Computed values

Within DFT (r2SCAN), Fe7Ir [No. 139] is found to have a mean atomic volume of 12.2 Å3/atom. A (001)-oriented surface of YAlO3 [No. 62] (t_film = 10.3 Å) was studied in BEEF-vdW (remark: doubtful: it includes the strain energy of another functional's geometry), where its surface energy per unit area equals 1.53 J m-2. Within DFT (r2SCAN), a (110)-oriented surface of Co5Pd [No. 123] (t_film = 5.4 Å) (remark: doubtful: it includes the strain energy of another functional's geometry) is found to have a surface energy per unit area of 2.16 J m-2. The (010) surface of PdGa3Sn [P21/m] (3.9 Å film) was studied in hybrid DFT (HSE06), where its calculated E_gap equals 0.00 eV.